First-principles data

When heavily doped InGaZnO4 (R3m) in which 1.4×10²¹ rhenium atoms per cm³ replace 11.1% of the zinc atoms (crystal with Ga and Zn in different layers, neutral dopants repeated periodically, lattice constants of the undoped crystal (r2SCAN), site symmetry 1, SOC excluded) is calculated with TASK on r2SCAN geometries (remark: not checked against measurements; another form is close in energy, and other methods may prefer it), the computed mean energy of the fourth-lowest majority-spin Re d level in the gap (above the valence band edge) is 2.19 eV, the computed bottom of the fourth-lowest majority-spin Re d level in the gap (above the valence band edge) is 2.16 eV, the computed top of the fourth-lowest majority-spin Re d level in the gap (above the valence band edge) is 2.24 eV, the filling of the fourth-lowest majority-spin Re d level in the gap is 100 % and the share on Re of the fourth-lowest majority-spin Re d level in the gap is 64 %.